Simulation summary

Formula	Space group	Case	Method	Result
orthorhombic (H3O)LiSO4	#33	n-type conduction	r²SCAN + SOC	Seebeck coefficient at 600 K (doping 1e+18 per cm³) -515 μV/K; Seebeck coefficient at 600 K (doping 1e+19 per cm³) -319 μV/K; Seebeck coefficient at 600 K (doping 1e+20 per cm³) -139 μV/K
orthorhombic PbSnS3	#62	T = 600 K	r²SCAN+rVV10	lattice thermal conductivity 0.92 W/(m K); isotopically pure lattice thermal conductivity 0.93 W/(m K); lattice thermal conductivity in 100 nm grains 0.79 W/(m K); lattice thermal diffusivity 0.53 mm²/s; isochoric heat capacity 1.73 MJ/(m³ K); heat capacity weighted anharmonic linewidth percent of frequency 6.0
tetragonal ZnInGaSe4	#82	-	r²SCAN+rVV10 and r²SCAN	elastic constant (C11) 63.7 GPa; elastic constant (C12) 39.7 GPa; elastic constant (C13) 31.5 GPa; elastic constant (C33) 61.8 GPa; elastic constant (C44) 30.1 GPa; elastic constant (C66) 39.6 GPa
Y2TiMoO8	I-4	holes	HSE06 + SOC	Seebeck coefficient at 300 K (doping 1e+18 per cm³) 759 μV/K; Seebeck coefficient at 300 K (doping 1e+19 per cm³) 561 μV/K; Seebeck coefficient at 300 K (doping 1e+20 per cm³) 364 μV/K; Seebeck coefficient at 300 K (doping 1e+21 per cm³) 180 μV/K